Simulation summary

[HSE06 hybrid DFT] β-Si3N4, C atom occupying a Si lattice site complexed with a Ti atom occupying a Si lattice site (C_Si–Ti_Si), net spin 1 μB at charge +1 and 0 μB at charge 0, in a metastable form at charge +1 (remark: such values missed their lab check): effective phonon energy (charge +1, along the +1/0 configuration coordinate) = 53 meV, relaxation energy (charge 0, from the geometry of charge +1) = 0.81 eV, Huang Rhys factor (charge 0, from the geometry of charge +1) = 11, effective phonon energy (charge 0, along the +1/0 configuration coordinate) = 62 meV, emission width at 0 K (electron capture at charge +1) = 0.61 eV
[harmonic transition-state theory on rev-vdW-DF2] surface reaction SiHOC(CF3)(CHC(CF3)(O))(ads) → hfac(ads) + SiH(ads) on Rh(100), hfac: hexafluoroacetylacetonate (remark: this method missed its lab check on barriers): log10 of the forward rate constant in s⁻¹ (200 °C) = 9.4, log10 of the forward rate constant in s⁻¹ (300 °C) = 10.0, log10 of the forward rate constant in s⁻¹ (400 °C) = 10.4, log10 of the backward rate constant in s⁻¹ (300 °C, per site at unit coverages) = 5.8
[ωB97M-V//ωB97X-D3(BJ)] gas-phase dissociative ionization e⁻ + SbMe2(tBu) → SbMe2⁺ + tBu + 2 e⁻ (remark: not checked against measurements): thermochemical threshold energy at 0 K = 9.63 eV
[RPBE at r²SCAN's lattice] cubic Y2O3 (space group Ia-3), Al on Y's site next to N on O's site, charge +2, C1 symmetry, local vibrational mode: the 3rd highest of 5, shared by the defect's Al and N (remark: its lab check passed, but had no case like this): harmonic wavenumber = 670 cm-1
[HISS] m-HfO2, C atom occupying an O lattice site complexed with an O-site vacancy (C_O–V_O), on the O site with 3 Hf neighbours at a mean 2.08 Å and the O site with 3 Hf neighbours at a mean 2.08 Å, net spin 1 μB at charge +3 and 0 μB at charge +2, in a metastable form at charge +2 (remark: it has rearranged away from the named sites; one charge is never the lowest (negative U); such barriers missed their lab check, and real ones can be far lower): classical capture barrier from the configuration-coordinate curves (electron capture at charge +3) = 1.31 eV, Marcus capture barrier (electron capture at charge +3) = 0.60 eV
[detailed balance with unit sticking on RPBE//rev-vdW-DF2] Al/Ru-terminated RuAl(110) with adsorbed RuO2 (remark: the same calculation in rev-vdW-DF2 missed its lab check on binding energies): log10 of the desorption rate constant in s⁻¹ (200 °C) = -20.8, log10 of the desorption rate constant in s⁻¹ (300 °C) = -14.0, log10 of the desorption rate constant in s⁻¹ (400 °C) = -9.3
[PBEsol + non-self-consistent spin-orbit coupling on rescaled r²SCAN geometries] cubic AlOs (space group #221), unsupported 1.91-nm-thick nanosheet with (110) faces, made, 9 atomic layers, 300 K, current along [001] (remark: not checked against measurements): ballistic conductance per width (Fermi level shifted by -0.2 eV) = 26.7 G₀/nm, ballistic conductance per width (Fermi level shifted by -0.1 eV) = 24.7 G₀/nm, ballistic conductance per width (Fermi level shifted by +0.1 eV) = 24.5 G₀/nm, ballistic conductance per width (Fermi level shifted by +0.2 eV) = 22.3 G₀/nm
[r2SCAN meta-GGA] amorphous Ga-Zn oxide (Ga:Zn = 2:1), Zn atom (bonded to 4 O; 3.93 Å from the defect) at an O vacancy (charge 0; the missing O was bonded to 2 Ga and 1 Zn; nearest metals Ga at 1.4 Å, Ga at 1.7 Å, Zn at 2.3 Å, Ga at 3.1 Å and Ga at 3.1 Å) (remark: such values missed their lab check; a learned potential made the glass): quadrupole coupling C_Q of ⁶⁷Zn = 20.9 MHz, field-gradient asymmetry η = 0.33
[r²SCAN on HSE06 geometries] monoclinic ZrO2 (space group #14), Se atom occupying an O lattice site (Se_O), charge -1, spin 1/2, on the O site with 3 Zr at a mean 2.09 Å, about C1 symmetry, nucleus: Zr with 7 O at 2.06 to 2.29 Å, 3.13 Å from the atom with the most spin: net spin on the atom (in its Voronoi cell) = 0.169 electrons
[ωB97X-D3(BJ)] pre-reactive complex for gas-phase ligand exchange between WH2(O)F2 and BH3 to form WH3(O)F and BH2F, singlet: W-F distance (bond that the reaction breaks) = 1.87 Å, W-F Mayer bond order (bond that the reaction breaks) = 1.01, B-H distance (bond that the reaction breaks) = 1.25 Å, B-H Mayer bond order (bond that the reaction breaks) = 0.71, W-H distance (bond that the reaction forms) = 2.08 Å, W-H Mayer bond order (bond that the reaction forms) = 0.23
[RPBE on r²SCAN geometries] cubic NiSi2 (space group #225), Re atom occupying a Si lattice site (Re_Si) (remark: not checked against measurements): solution energy (against bulk Re and bulk Si) = 1.44 eV
[r2SCAN meta-GGA] amorphous In-Ga-O with In:Ga = 1:1, O atom (bonded to 1 In and 2 Ga; 2.87 Å from the defect) at an O vacancy with one H 2.1 Å away (charge -1; as H on metal; the missing O was bonded to 2 In and 1 Ga; the metals nearest to the vacant site are Ga at 1.6 Å, In at 2.0 Å, In at 2.2 Å, In at 3.7 Å and Ga at 3.7 Å) (remark: not checked against measurements; a learned potential made the glass; it may ionize in a larger cell; metals trap two of the electrons, and in HSE06 such forms are almost never as stable as charge +1; without the cell's charged background, about 0.2 eV higher per unit of positive charge; with the core hole its sign may differ): initial-state O 1s binding-energy shift (relative to its element's mean in the defect-free film) = 0.36 eV, initial-state O 1s binding-energy shift (relative to the same atom without the defect) = 0.01 eV
[HSE06 hybrid DFT] interstitial O in amorphous In-Ga-Zn-O with an In:Ga:Zn atomic ratio of 2:1:2, at a site where it rests at charge 0 as a peroxide ion, with O bonded to Ga at 1.97 Å, In at 2.24 Å, and O bonded to Zn at 1.98 Å, Zn at 2.00 Å, Zn at 2.43 Å, Fermi level at the conduction band minimum, against ½O2 (remark: a learned potential made the glass; not checked against measurements, and a related check on crystals missed; a single hole may be bound too weakly; one site in one model; includes a lasting rearrangement of the glass): formation energy (charge -1) = 0.41 eV
[r2SCAN meta-GGA] B diffusion along the Σ11 (332)[1-10] symmetric tilt grain boundary in bcc W (remark: this method missed its lab check): activation energy including any defect formation (along [1-10]) = 2.51 eV, activation energy including any defect formation (along [11-3]) = 1.05 eV, activation energy in the easiest direction minus the bulk's = -0.65 eV, activation energy in the easiest direction minus the bulk's, plus the segregation energy = -3.62 eV
[r²SCAN+rVV10] freestanding ZrO2 membrane with (001) faces and 6 cation layers, derived from the antipolar orthorhombic Pbca polymorph, indexed on a 10.1 × 5.3 × 5.1 Å cell, bare, doped with 2 Al for Zr and 1 O vacancy per 53 Å² cell, dopants in the second cation layer (remark: not checked against measurements; includes a lasting rearrangement of the host): mean change on doping in the bond vectors of cation layer 1 (counted from the face near the dopants) = 0.64 Å, mean change on doping in the bond vectors of cation layer 2 (counted from the face near the dopants) = 0.79 Å, mean change on doping in the bond vectors of cation layer 3 (counted from the face near the dopants) = 0.26 Å, mean change on doping in the bond vectors of cation layer 4 (counted from the face near the dopants) = 0.06 Å, mean change on doping in the bond vectors of cation layer 5 (counted from the face near the dopants) = 0.04 Å, mean change on doping in the bond vectors of cation layer 6 (counted from the face near the dopants) = 0.03 Å
[HISS] vacant O site with SH introduced, near the interface of amorphous SiO2 on amorphous InGaZnO4, 0.8 Å into the amorphous InGaZnO4 from interface 1 (remark: one site in one model; the passivant doesn't stay bonded at the defect; includes a wider rearrangement of the stack; not checked against measurements): binding energy (positive if bound) relative to a free SH radical (charge +1 before and after) = 4.58 eV
[RPBE] Ru substituting for Al at the coincidence interface of NiAl(110) with bcc Ta(110), one solute atom per 0.70 nm², matched at 2:3 surface cells, rotated by 0°, Ta strained by 0.1% and 0.1% (remark: the same calculation in r2SCAN missed its lab check; an idealized interface, with no sites tried inside the Ta; the conductor would break within itself first): Rice-Wang change in the work of separation per solute atom (negative if embrittling) (solute on the Ta fracture surface) = 0.98 eV
[RPBE//rev-vdW-DF2] Ir(CH2CHCH2)3 adsorbed on Ir(111) precovered with 3.7 NH per nm², 1.61 nm² cell (remark: the same calculation in rev-vdW-DF2 missed its lab check on clean surfaces; the layer rearranges into a lower form than its reference; the search may have missed a lower arrangement of the layer): adsorption energy (negative if bound) = 0.81 eV
[DD-r²SCAN] zinc-blende ZnS (space group F-43m), Cl on S's site next to Na on Zn's site, in its lowest form at each charge (remark: not checked against measurements): isotropic principal value of the elastic dipole (positive if it expands the crystal) (charge 0) = 7.6 eV
[r²SCAN on r²SCAN+rVV10 geometries] Al2SiO5 in the amorphous state, one Kr atom, at one cell's bottleneck, in a ring of 5 Al, 1 Si and 6 O atoms, centred 1.09 Å from the nearest atom of the undisturbed glass, closest contact Kr to Al 2.42 Å (remark: not checked against measurements; a learned potential made the glass; bonds of the glass change): barrier to permeation (highest point of the easiest path through the glass, relative to the free gas) = 5.68 eV
[DD-PBE0 on HSE06 geometries] MgO (space group Fm-3m), Nb on Mg's site, charge +1, spin 1, about D4h symmetry, nucleus: Nb with 6 O at 2.11 to 2.18 Å, part of the defect and with the most spin (remark: not checked against measurements): quadrupole coupling eQVzz/h of ⁹³Nb = 57.3 MHz
[r²SCAN with a full core hole] amorphous Ga-Zn oxide (Ga:Zn = 1:1), O atom (neighbours Ga at 1.86 Å (which has 4 O), Ga at 1.88 Å (4 O), Ga at 1.99 Å (5 O)), defect-free, quenched sample 6, 1 eV broadening, energy scale calibrated to ZnO's measured peak (remark: not checked against measurements; a learned potential made the glass): peak cross-section of the O K-edge absorption (the only peak) = 1.24 Mb
[harmonic transition-state theory on r²SCAN+rVV10//rev-vdW-DF2] Al(CH3CH(CH2)CH3)Cl* ⟶ AlCl* + CH3CH(CH2)CH3* over the Al termination of D023-type ZrAl3(110) (remark: the same calculation in rev-vdW-DF2 missed its lab check on barriers): log10 of the forward rate constant in s⁻¹ (200 °C) = 6.5, log10 of the forward rate constant in s⁻¹ (300 °C) = 7.5, log10 of the forward rate constant in s⁻¹ (400 °C) = 8.2, log10 of the backward rate constant in s⁻¹ (300 °C, per site at unit coverages) = 10.4
[HSE06 ΔSCF on r²SCAN+rVV10 geometries] (NH2 + H)/AlN(10-10) (one Al-NH2 bond per top Al, one N-H bond per top N), C atom (bonded to 3 H and Al; C-Al 1.97 Å) of intact adsorbed AlMe2Cl, coverage 1.08 per nm² (remark: its lab check passed, but had no case like this): core-level C 1s binding energy (from the vacuum level of the adsorbate-free surface, calibrated to one measured line) = 287.62 eV